Task: estimate the PBE+D3(BJ) result for substitutional Nb on the W site (site 1 of 2) in WMoS3Se (P3m1) (1 in 6).
Answer: lattice constant a 3.196 Å, mean distance from the doped site to its 6 nearest neighbours 2.495 Å and change in volume per atom 0.505 %

Task: estimate the DFT-PBEsol result for substitutional Ni on the Li site (site 3 of 3) in Li4H8O4Br3Cl (Pm) (12.5% Ni).
Answer: lattice constant a 5.618 Å, lattice constant b 7.689 Å, lattice constant c 5.484 Å, mean distance from the doped site to its 2 nearest neighbours 2.029 Å and change in volume per atom -0.162 %

Q: What does DFT-PBE give for Br substituting for S in Li2S (Immm) (under +3.6% of biaxial strain in the (110) plane, 1 in 8)?
A: The lattice constant a is 4.047 Å, the lattice constant b is 4.177 Å, the lattice constant c is 5.907 Å, the mean distance from the doped site to its 8 nearest neighbours is 2.753 Å and the change in volume per atom is 1.269 %.

Task: estimate the DFT-PBEsol result for AlB3Sb4 (P-43m).
Answer: lattice constant a 5.488 Å, density 5.489 g/cm³, mean distance to the nearest neighbour 2.355 Å and mean distance from Sb to its 4 nearest neighbours 2.380 Å